First-principles data

- Sc$_2$Se$_3$ in Fddd, (103) face, Sc$_2$Se$_3$ termination above Sc$_2$Se$_3$: r2SCAN meta-GGA specific surface energy 0.5 J m⁻²
- MnRu in Pm-3m, (111) face, a half layer of Ru termination above Mn: r2SCAN meta-GGA specific surface energy 2.7 J m⁻²
- CaScS2F in P4/nmm, (001) surface, ending in S over Sc: r2SCAN meta-GGA specific surface energy 0.5 J m⁻²
- Ta$_2$O$_5$ in C2/m, (010) face, Ta$_2$O$_5$ termination above Ta$_2$O$_5$: r2SCAN meta-GGA specific surface energy 0.9 J m⁻²
- Hf$_2$VFe$_3$ in R-3m, (01-12) face, a half layer of VFe termination above Hf: r2SCAN meta-GGA specific surface energy 2.6 J m⁻²
- Y$_4$MgAg$_2$Zn in R-3m, (11-20) face, Y$_4$MgAg$_2$Zn termination above Y$_4$MgAg$_2$Zn: r2SCAN meta-GGA specific surface energy 1.0 J m⁻²
- Zr$_5$Sn$_3$B in P6$_3$/mcm, (11-20) face, Zr termination above 2 Sn: r2SCAN meta-GGA specific surface energy 1.6 J m⁻²
- Ca4Ni3(CN)2C in C2/m, (100) surface, ending in Ca over N: r2SCAN meta-GGA specific surface energy 0.9 J m⁻²